Computed values

* LiCaAlN$_2$ (P2$_1$/c, #14): r²SCAN net spin moment 0.00 μ_B/atom
* Li$_3$HgN (Pm$\bar{3}$m, #221): r2SCAN+rVV10 formation energy from the elements -0.35 eV/atom
* magnesium chromate (MgCrO$_4$) (Cmcm, #63): r²SCAN frequency of the most intense Raman mode above 50 cm⁻¹ 985 cm-1, scattering efficiency S of the strongest band at Raman shifts above 50 cm⁻¹ 316.7 10⁻⁹ per cm and steradian, total Raman efficiency S$_{tot}$ for shifts above 50 cm⁻¹ without LO lines 1203.7 10⁻⁹ per cm and steradian, area fraction of the most intense Raman band among all bands above 50 cm⁻¹ (excluding longitudinal modes) 26 %, highest zone-centre vibrational wavenumber excluding the longitudinal-optical (LO) shift 1015 cm-1
* LaAc$_2$Bi$_3$Te$_2$ (I4/mmm, #139), wavelength: 633, thickness: 10: PBEsol, for the best-conducting or the mean polarisation lowest plasmon energy ħω_p (highest-conductivity or averaged polarization) 10.73 eV
* Rb$_2$Au$_3$GeAs (R3m, #160): r2SCAN+rVV10 atomic volume 28.9 Å3/atom
* PbGeTeO$_6$ (P312, #149): HSE06 calculated minimum direct band gap 4.02 eV, bandgap calculated with spin–orbit coupling (SOC) 3.52 eV, ρ 6.76 g/cc, formation energy with respect to competing phases -61 meV per atom
* BaMg$_2$Ge$_2$ (I4/mmm, #139): r²SCAN ρ 4.45 g/cc, formation energy with respect to competing phases -13 meV per atom, atomisation energy per atom 3.20 eV/atom, N(E$_F$) 0.17 per eV per atom
* K$_4$Zn$_4$BiP$_3$ (Pmm2, #25): r²SCAN formation energy from the elements -0.50 eV/atom
* SrPdSi$_3$ (I4mm, #107): linear response in PBEsol electron-phonon coupling strength 0.48
* NaCaBi (P6$_3$/mmc, #194), temperature: 300, doping: 20: scattering in proportion to the density of states in PBE with spin-orbit coupling S (n-type, 10²⁰ cm⁻³, 300 K, τ ∝ 1/DOS) -144 uV/K, Seebeck coefficient α at 300 K for 10²⁰ cm⁻³ hole doping with relaxation time τ ∝ 1/DOS 45 uV/K
* Zr$_3$NbN$_4$ (R$\bar{3}$m, #166): r²SCAN atomic volume 11.7 Å3/atom
* downeyite (selenium dioxide): G0W0 with the Bethe-Salpeter equation (from r2SCAN) lowest zero-momentum exciton energy E$_X$ (G0W0/BSE) 5.06 eV, calculated exciton binding energy included in the optical gap 1.18 eV